Computed values

With r²SCAN+rVV10, we obtain for Rb2ThCl6 (P2_1/c) an average Rb Bader charge of 0.88 e, an average Th Bader charge of 2.59 e and an average Cl Bader charge of -0.72 e.
With HSE, we obtain for Ba5Y8Mn4O21 (I4/m) a theoretical minimum vertical gap between the valence and conduction bands of 3.32 eV.
Calculations on FeSnOS (P4/nmm) with r²SCAN yield a K/μ of 1.71, a speed of sound (longitudinal) of 4.52 km/s, a vt of 2.59 km/s, a Debye sound velocity vD of 2.88 km/s, a ΘD of 330 K and a minimum lattice thermal conductivity of 0.80 W m⁻¹ K⁻¹.
With r²SCAN+rVV10 shifted to the HSE06 gap, we obtain for GaAl2SnSe6 (C2/c) a long-wavelength refractive index of 3.00, an electronic dielectric constant of 8.97, a 589 nm refractive index of 2.69, a birefringence Δn at long wavelengths of 0.429, a Δn(589 nm) of 0.541 and a direct absorption onset at α = 1 μm⁻¹ of 0.63 eV.